Simulation summary

| formula | symmetry | method | ΔEf [eV per atom] |
|---|---|---|---|
| C7H6BrNO | P21/c | r2SCAN+rVV10 | -0.02 |
| ZrTa4Ru5 | P4/mmm, No. 123 | r2SCAN | -0.42 |
| CaPd4Al3 | R-3m, No. 166 | r2SCAN | -0.84 |
| Cs3Ba2PaTe6 | C2/m, No. 12 | r2SCAN+rVV10 | -1.56 |
| In2Mo2O7(SeO3)2·H2O | C2/c | r2SCAN | -1.56 |
| K2LiTaSe4 | Fddd | r2SCAN+rVV10 | -1.27 |
| RaMn2O(PO4)2 | C2, No. 5 | r2SCAN+U | -2.55 |
| Sn5SbSe7 | Cmcm, No. 63 | r2SCAN+rVV10 | -0.38 |
| Ag7Au2In2 | C2/m, No. 12 | r2SCAN | -0.01 |
| LiPbP | R-3m, No. 166 | r2SCAN+rVV10 | -0.41 |
| Hf3FePd12 | P4/mmm, No. 123 | r2SCAN | -0.71 |
| Sr3ScRu2O9 | P-3m1, No. 164 | r2SCAN | -2.52 |